DFT results

At the HSE06 ΔSCF on r2SCAN geometries level, a tin–vacancy defect pair (SnGa–VO) in monoclinic GaInO4Zn in P2/m (Ga and Zn ordered in rows, charge +1, on the O site with 2 Ga at 1.88 to 2.15 Å and 2 Zn at 1.97 Å, atom: O with 1 Ga at 1.86 Å, 2 Zn at 2.01 to 2.02 Å and 1 Sn at 2.25 Å, 2.3 Å from the defect) (remark: such values missed their lab check) shows an O 1s core-level shift relative to the same site in the perfect crystal of 0.58 eV and an O 1s core-level shift with respect to the site-averaged pristine bulk value of 0.65 eV.